Q: What does RPBE give for a (0001) slab of Zr2Fe3Al intermetallic (space group #194) (remark: on the Zr side of (0001), next to Zr)?
A: The barrier to splitting gaseous H2O in RPBE is 0.04 eV, the barrier to splitting adsorbed H2O in RPBE is 0.61 eV, the transition-state energy for splitting H2O in RPBE is 0.04 eV and the energy of H2O's fragments side by side in RPBE is -1.52 eV.